DFT results

When H interstitial in amorphous InGaZnO$_{4}$ (cooling rate 270 K/ps) (168-atom supercell, sample 8) is calculated with DD-PBE0 (remark: a learned potential made the glass; not checked against measurements), the E$_{CBM}$ − ε(+1/-1) for the lowest-energy site at each q (hydride only at q = -1) is -0.43 eV and the E$_{C}$ − ε(+1/-1) with each charge state at its lowest-energy site is 0.09 eV.